First-principles data

At the r2SCAN on HSE06 geometries level, a complex of a Cl-for-O substitution and a Cl-for-O substitution in α-Al2O3 (R-3c) (charge +1, spin 1/2, about C1 symmetry, nucleus: Al with 3 O at 1.78 to 1.80 Å, part of the defect and with the most spin) (remark: this charge is never the stable one) shows a quadrupole coupling eQVzz/h of ²⁷Al of 4.28 MHz and a net spin on the atom (in its Voronoi cell) of 0.385 electrons.

According to r2SCAN on HSE06 geometries, Ca on Al's site next to Li on Al's site in wurtzite AlN (P63mc) (charge -2, spin 1/2, about Cs symmetry, nucleus: Al with 4 N at 1.88 to 1.91 Å, 3.21 Å from the atom with the most spin) has a quadrupole coupling eQVzz/h of ²⁷Al of 2.44 MHz and a net spin on the atom (in its Voronoi cell) of -0.001 electrons.

At the HSE level, Al on Hf's site next to Y on Hf's site in HfZrO4 (Pc) (polar orthorhombic phase, Hf and Zr in alternate (001) planes, charge -1, spin 1/2, about C1 symmetry, nucleus: Al with 6 O at 1.90 to 2.01 Å, part of the defect, 1.9 Å from the atom with the most spin) (remark: this charge is never the stable one) shows a quadrupole coupling eQVzz/h of ²⁷Al of -4.09 MHz, a field-gradient asymmetry η of 0.75, a net spin on the atom (in its Voronoi cell) of -0.010 electrons, a net s spin on the atom (in its PAW sphere) of -0.003 electrons, a net p spin on the atom (in its PAW sphere) of -0.005 electrons and a net d spin on the atom (in its PAW sphere) of -0.001 electrons.